First-principles data

Compound	Space group	Case	Functional	Remark	Result
gallium arsenide	-	W atom occupying a Ga lattice site (WGa), charge 0, spin 1/2, about D2d symmetry, nucleus: W with 4 As at 2.45 Å, part of the defect and with the most spin	DD-PBE0 on HSE06 geometries	transition-metal guests' couplings missed their lab check; the ground state is unsure; much of the isotropic part may be the PAW potential's error; the PAW potential made test molecules' isotropic parts too large; the orbital term is left out, and may be large; the isotropic part lacks core polarization	A_iso(¹⁸³W) -55.1 MHz
In-Zn-O in the amorphous phase (In:Zn at. ratio 1:2)	-	Zn atom (bonded to 4 O; 3.86 Å from the defect) at an O vacancy holding one H (charge -1; as H on metal; the missing O was bonded to 4 Zn; nearest metals Zn at 1.8 Å, Zn at 1.8 Å, Zn at 2.0 Å, Zn at 2.1 Å and Zn at 2.9 Å)	LAK on r²SCAN geometries	such values missed their lab check; a learned potential made the glass; it may ionize in a larger cell; metals trap two of the electrons, and in HSE06 such forms are almost never as stable as charge +1	C_Q (e²qQ/h) of ⁶⁷Zn 19.9 MHz
baddeleyite-type hafnium oxide	-	H–O defect pair (H_i–O_i), total magnetization (μB): 1 for q = -2, 0 for q = -3, metastable minimum for q = -2	HISS	one charge is never the lowest (negative U); the pair isn't bound at some charges; the host also self-traps holes; from an extrapolated curve; such barriers missed their lab check, and real ones can be far lower	classical hole-capture energy barrier from the crossing of the configuration-coordinate curves, initial charge -3 0.71 eV
isolated Nb adatom on W(211)	-	-	RPBE	the same calculation in r2SCAN+rVV10 missed its lab check on barriers	lowest-barrier direction's hop activation energy 0.637 eV; activation energy for surface diffusion by hopping, second-lowest-barrier direction 2.787 eV; E_a (exchange mechanism, adatom with surface atom) 1.926 eV
Hf-doped wurtzite Zn0.67Mg0.33O with Hf on 4.17% of cation sites and charge-compensating vacancies on 4.17% of cation sites	-	zero pressure, single Zn28Mg16Hf2O48 SQS realization, lowest switching path found with all atoms free to move independently, 48 f.u.	DFT-r2SCAN	not checked against measurements	energy barrier for polarization reversal 18.0 meV per formula unit
In-Zn-O in the amorphous phase (In:Zn at. ratio 2:1)	-	Zn atom (bonded to 4 O; 2.47 Å from the defect) at interstitial H (charge -1; as a hydroxyl; nearest metals Zn at 2.5 Å, Zn at 2.6 Å, Zn at 2.6 Å, In at 2.7 Å and In at 2.8 Å)	DFT-r2SCAN	such values missed their lab check; a learned potential made the glass; it may ionize in a larger cell; metals trap two of the electrons, and in HSE06 such forms are almost never as stable as charge +1	C_Q (e²qQ/h) of ⁶⁷Zn 38.0 MHz; quadrupole asymmetry parameter η 0.83
hydroxylated α-Al2O3(0001), with 15.3 bridging OH per nm²	-	reaction O-H* + O-Al(acac)2* → (O)2Al(acac)* + Hacac (later ligand exchange; following O-H* + Al(acac)3 → O-Al(acac)2* + Hacac; the grafted Al is bonded to one O and two OH of the surface), 1.37 nm² cell	RPBE//r²SCAN+rVV10	r2SCAN+rVV10 missed its lab check on barriers; the path ends above the lowest product, and the step's own rise may be far lower	overall kinetic barrier (largest E_later − E_earlier over all pairs of states, counting desorption) 1.04 eV
2H-molybdenum ditelluride	P6_3/mmc	interstitial Ta atom (Ta_i), Δμ_i = 0 for all elements, relative to the elemental phases	r²SCAN+rVV10 with HSE06 band edges	a lower state may be missing; not converged with the cell's size; not checked against measurements	defect formation energy E^f for a mid-gap Fermi level 1.88 eV; most stable charge state with the Fermi level at midgap 0.00 e
wurtzite beryllium oxide	-	diffusion of interstitial Ge, path: the lowest for long-range travel within one plane, charge 0	DFT-HSE06	a rival form or path lies close; not checked against measurements	volume of migration, defined as +∂E_m/∂p 3.6 Å³; strain derivative of the migration barrier for biaxial strain in the (001) plane (tensile positive) -312 meV/%; minimum strain derivative of the migration barrier over orientations, uniaxial stress along [100] (tensile strain positive) -145 meV/%; maximum strain derivative of the migration barrier over orientations, uniaxial stress along [100] (tensile strain positive) -103 meV/%
silicon	-	N–O defect pair (N_Si–O_i), total spin moment of 1 μB in the 0 charge state and 0 μB in the -1 charge state	DD-r²SCAN	-	configuration coordinate displacement ΔQ for the 0/-1 transition 2.03 amu^½ Å; largest atom displacement on changing charge state, 0/-1 0.27 Å
reaction Mo((CH3)3CN)2(N(CH3)2)2* + H* → Mo((CH3)3CN)2(N(CH3)2)* + HN(CH3)2* on Mo(321) precovered with 7.8 H per nm²	-	lateral cell area: 1.67 nm²	harmonic transition-state theory on optB88-vdW//rev-vdW-DF2	the same calculation in rev-vdW-DF2 missed its lab check on clean surfaces' barriers; the barrier may be too low, as DFT didn't follow the whole path; DFT didn't follow the whole path; may be too fast, as any rise to the separated fragments isn't counted	log10 of the forward rate constant in site⁻¹ s⁻¹ at 200 °C and unit coverages -1.3; log10 of the forward rate constant in site⁻¹ s⁻¹ at 300 °C and unit coverages 1.3; log10 of the forward rate constant in site⁻¹ s⁻¹ at 400 °C and unit coverages 3.1
Ir(C5H7O2)3 adsorbed on the (100) facet of Ir	-	acac: acetylacetonate	RPBE//rev-vdW-DF2	the same calculation in rev-vdW-DF2 missed its lab check	E_ads (negative if bound) 0.43 eV; formation energy ΔE_f with respect to solid iridium and gaseous CH4, H2O and H2 20.65 eV
bare CoSi2(111), ending in a Si-Co-Si trilayer	-	ordered monolayer of the thiol C8H18S (R-SH → RS* + ½ H2, R = octyl)	rev-vdW-DF2	this kind of calculation missed its lab check	molecular areal density of lowest energy per molecule (candidates 3.28, 4.1 and 5.47) 3.28 molecules/nm²
sinoite (disilicon dinitride oxide)	-	P–P defect pair (PSi–PSi), charge -1, spin 1/2, about C1 symmetry, nucleus: O with 2 Si at 1.62 Å, 3.16 Å from the atom with the most spin	r²SCAN on HSE06 geometries	this charge is never the stable one; in a test radical the isotropic part was over 25% off the all-electron value	isotropic ¹⁷O hyperfine constant A_iso -17.5 MHz; uniaxial hyperfine constant b of the oxygen-17 nucleus (A∥ = a + 2b) -3.85 MHz
the aqueous oxidation of the Ge-Ge bond of Ge(GeH3)3-GeH3 (a cluster model of germanium) by H2O2	-	3 further explicit waters, etchant at 1 mol/L, one-step oxidation	r²SCAN-D4/SMD//B3LYP-D4	this method missed its lab check	G_TS − G_reactants (separated reactants) for making 2 Ge-O bonds and breaking Ge-Ge and O-O, at 25 °C 138.8 kJ mol⁻¹
wurtzite GaN	P63mc	B on Ga's site next to interstitial Ga, charge 0, spin 1/2, about Cs symmetry, nucleus: N with 4 Ga at 1.94 to 1.95 Å, 3.74 Å from the atom with the most spin, mean of 2 alike	PBEsol on HSE06 geometries	-	a_iso(¹⁴N) 10.4 MHz; ¹⁴N dipolar HFCC A_dip (A∥ = A_iso + 2A_dip) 1.33 MHz; ¹⁴N NQCC 0.43 MHz; ∫(ρ↑ − ρ↓) dV over the atom's Voronoi cell 0.029 electrons
clean Ru(0001)	-	W atom (in Cl4W; bonded to 4 Cl, and to 3 Ru of the surface) of reacted WCl6 (split into Cl4W (on Ru) and 2 × Cl (on Ru)), coverage 0.99 × 10¹⁴ cm⁻²	RPBE ΔSCF on r²SCAN+rVV10 geometries	not checked against measurements; other products may be lower; less sure for a transition metal in a compound	work-function-corrected W 4f7/2 binding energy shift vs. W with 6 bonded Cl neighbours in WCl6 vapour (Φ of the adsorbate-free surface added) -5.62 eV
c-boron nitride	-	La atom occupying a B lattice site (LaB), charge +2, defect conc. 1E20 cm-3, w/o free-carrier scattering	PBEsol (partly with r²SCAN force constants) + T-matrix and Boltzmann transport	the same calculation in r2SCAN missed its lab check on dopants that give free carriers; the defect's scattering is probably a little low; from a small supercell, whose images affect the defect strongly	mean defect-induced phonon scattering rate at 3 THz 7.2 ns⁻¹; mean defect-induced phonon scattering rate at 4 THz 130 ns⁻¹; mean defect-induced phonon scattering rate at 6 THz 400 ns⁻¹; mean defect-induced phonon scattering rate at 8 THz 82 ns⁻¹; mean defect-induced phonon scattering rate at 12 THz 92 ns⁻¹; mean defect-induced phonon scattering rate at 16 THz 140 ns⁻¹
molybdenum disilicide	I4/mmm	(001) cleavage through a layer of substitutional Sc on Mo sites, C11b structure with 2.44 Sc atoms per nm² (equivalently 1 per 4 2D primitive cells), neutral cell, separation between planes 1.33 Å apart, both faces terminated by Si, relaxed fracture surface with Sc on it	DFT-r2SCAN	-	workfunction (of the face with Sc) 4.39 eV
gaseous NiCl2(NCMe)	-	name: (acetonitrile)dichloronickel	PBE0-D3(BJ)//ωB97X-D3(BJ)	not checked against measurements; the ion may have a lower form	AEA (anion consists of loosely bound fragments) 2.38 eV
β-Si3N4(0001) surface with 6.0 NH2 and 6.0 NH groups per nm²	-	surface N atom (bonded to 2 H and Si, and to Hf of the adsorbate; donating an H bond to N; 0.1 Å below the adsorbate-free surface's top heavy atom; one of 3 alike) beside the adsorbed product of the step Hf-N-H* + Si2Cl6 → Hf-N-Si(SiCl3)Cl2* + HCl (earlier: HfCl4 binds at N-H and loses Cl as HCl, then NH3 replaces the grafted group's Cl with NH2, releasing HCl (three times); SiCl3 = trichlorosilyl), coverage 0.67 × 10¹⁴ cm⁻²	r²SCAN on r²SCAN+rVV10 geometries	the product may have lower forms	ground-state Bader charge of N -1.63 e; Bader charge on core-ionised N, counting the hole's positive charge -1.46 e; initial-state ΔBE(N 1s) range across like atoms (max − min) 0.37 eV
α-cristobalite SiO2(101) with 4.9 NH2 per 100 Å²	-	etch step (*O)3Si(OH) + H2O(g) → (*O)2Si(OH)2 + *OH (H2O breaking the Si-O back bond), 1.63 nm² slab model	HSE06-D3(BJ)//r²SCAN+rVV10	not checked against measurements; the surface is metastable, as it has a lower form	adsorption energy of the pre-reaction complex (negative if exothermic) -0.55 eV; product energy relative to the separated reactants -0.01 eV
chlorine substituting for oxygen in amorphous indium gallium zinc oxide (In:Ga:Zn = 2:2:1)	-	charge +1, as a chloride ion, with Cl bonded to Ga at 2.51 Å, In at 2.54 Å, Zn at 2.68 Å, In at 2.88 Å	DFT-r2SCAN	a learned potential made the glass	harmonic wavenumber of the highest localised defect vibration (host immobilised) 248 cm-1; Bader charge on that Cl atom -0.64 e
Ga on Si's site near the interface of SiO2 on the polar faces of Al0.25Ga0.75N	-	2.0 Å into the amorphous SiO2 from interface 2, the N face, (000-1), of Al0.25Ga0.75N against SiO2, at a site bonded to 1 N + 3 O	DFT-HSE06	one site in one model; this method missed its lab check	isotropic 14N hyperfine splitting constant of the atom bearing the most spin density, in the 0 charge state 31.1 MHz